First-principles data

crystal & space group & method & remark & total energy with respect to the Pna21-ordered phase [meV per atom] \\
\hline
zinc germanium dinitride (ZnGeN2) & P3m1 & GGA-PBEsol & - & 193.8 \\
CsAlSiO4 & P1 & GGA-PBEsol & - & 54.48 \\
lithium gallium disulfide (LiGaS2) & Cm & PET-OMAD-S+D3(BJ) (machine-learned potential) & - & 120.8 \\
zinc tin nitride (ZnSnN2) & Pm & rev-vdW-DF2 & doubtful: it includes the strain energy of another functional's geometry & 91.88 \\